1. Cr3MnAl2 (P4mm, No. 99): r²SCAN (remark: without LO-TO splitting) highest phonon wavenumber at q = 0 (without LO–TO splitting) 427 cm⁻¹
2. La2CuZnAl6 (P4mm, No. 99): GGA-PBEsol (remark: without LO-TO splitting) highest phonon wavenumber at q = 0 (without LO–TO splitting) 347 cm⁻¹